First-principles data

With r²SCAN with a full core hole, we obtain for an O atom (neighbours Ga at 1.92 Å (which has 5 O), Zn at 1.98 Å (5 O), Zn at 2.02 Å (4 O), In at 2.24 Å (6 O)) in a-InGaZnO4 (defect-free, quenched sample 7, rearranged to a lower form, 1 eV broadening, energy scale calibrated to ZnO's measured peak) (remark: such values missed their lab check; a learned potential made the glass) an O K-edge XANES onset energy at σ = 0.25 Mb of 532.12 eV, an absorption-weighted mean photon energy ⟨E⟩ at the O K edge from 528 to 548 eV of 538.80 eV, a photon energy of the 1st of 3 absorption maxima at the oxygen K edge of 534.7 eV, an energy of the 2nd of 3 peaks in the O K-edge XANES of 538.5 eV and a position of the 3rd of 3 oxygen K-edge X-ray absorption peaks of 541.3 eV.